We ran r2SCAN on r2SCAN+rVV10 geometries on reacted 3-hexyne (turned into C7H13 (with CH3 from the slab, on Si)) on amorphous SiO2 with 4.1 Si-CH3 per nm² (coverage 0.69 per nm²) (remark: one small patch, and a learned potential made the glass; other products may be lower) and found that its adsorbate-induced VL shift vs. the surface before adsorption is -0.07 eV.